Within HSE06 on r²SCAN geometries, an In atom (bonded to 6 O; 3.73 Å from the defect) at an O vacancy (charge +2; the missing O was bonded to 1 Ga and 2 Zn; nearest metals Zn at 2.0 Å, Zn at 2.0 Å, Ga at 2.6 Å, Ga at 2.9 Å and In at 3.7 Å) in InGaZnO$_4$ with an amorphous structure (remark: such values missed their lab check, which had only other elements; a learned potential made the glass; includes a lasting rearrangement of the glass) is found to have a ¹¹⁵In NMR quadrupolar coupling parameter C_Q of -320 MHz.